With DFT (r2SCAN), we obtain for TaNbV2O10 (Pm) (remark: doubtful: it includes the strain energy of another functional's geometry) a heat of formation of -2.65 eV/atom. Calculations on cobalt monosilicide (Fm-3m) with DFT (PBE) yield a mean atomic volume of 12.7 Å³ per atom.